r²SCAN+rVV10 predicts that LuH2Br [R-3m] has a ΔE_f of -1.20 eV atom⁻¹.

r2SCAN predicts that Co3Ru [I4/mmm, tetragonal] has a bulk modulus B_0 of 211 GPa.

r²SCAN+rVV10 predicts that PbCPH6Br3 [Pm] has a mean Bader atomic volume of lead of 25.1 Å3, a mean Bader atomic volume of carbon of 13.9 Å3, a mean Bader atomic volume of phosphorus of 8.6 Å3, a mean Bader atomic volume of hydrogen of 7.7 Å3 and a mean Bader atomic volume of bromine of 39.7 Å3.

r2SCAN predicts that Ti4FeCo5 [P4/mmm, tetragonal] has a real part of the dielectric constant at a wavelength of 633 nm of 12 and an ε″(633 nm) of 25.